Simulation summary

1. bare cubic TaN(100), distorted, reaction MoO2Cl2 → MoO2Cl* + Cl* at a full inhibitor layer of pyridine (bound by pyridine → C5H4N* + ½ H2; 5.2 per nm²), 1.54 nm² cell: rev-vdW-DF2//r2SCAN+rVV10 (remark: not checked against measurements; the adsorbed precursor is ionized, so this holds only at about one per cell; the ideal slab's distortion is peculiar to this cell; the reference layer relaxed to a lower form) energy barrier with respect to the adsorbed state 2.97 eV
2. clean (100) surface of TiN, reaction Mo(CO)6 → Mo(CO)5* + CO* at a full inhibitor layer of acetylacetone (enol) (bound by Hacac → C5H7O2* + ½ H2; 3.4 per nm²), 1.78 nm² surface unit cell, gas-phase pressure of 10 Pa: transition-state theory on r2SCAN+rVV10 (remark: not checked against measurements; its electronic state is in doubt; the product can fall back, so it assumes a further step that takes 1 s; with estimated vibrations) log10(net TOF / s⁻¹) at 150 °C, without competing reactions -28.2, log10(net TOF / s⁻¹) at 250 °C, without competing reactions -25.8, log10(net TOF / s⁻¹) at 350 °C, without competing reactions -24.2
3. W (110), bare, reaction [C6H6N]* + HfCp2Cl2 → Cl* + [C6H6N]Hf(C5H5)2Cl* (HfCp2Cl2 = dichlorobis(cyclopentadienyl)hafnium) at a full inhibitor layer of aniline (bound by aniline → C6H6N* + ½ H2; 2.7 per nm²), supercell area of 1.48 nm²: r2SCAN+rVV10 (remark: an unconfirmed saddle) Bader partial charge on the reacting W atom in the transition-state structure 0.05 e, Bader partial charge on the reacting N atom in the transition-state structure -1.22 e, Bader partial charge on the reacting Hf atom in the transition-state structure 2.24 e, Bader partial charge on the reacting Cl atom in the transition-state structure -0.70 e
4. monoclinic HfO2(001) after amination to coverages of 3.8 nm⁻² bridging NH2 and 3.8 nm⁻² bridging OH, reaction MoCl5 → MoCl4* + Cl*, supercell area of 1.06 nm²: rev-vdW-DF2//r2SCAN+rVV10 (remark: not checked against measurements; the slab has a lower form) E(adsorbed products) − E(separated reactants) -1.49 eV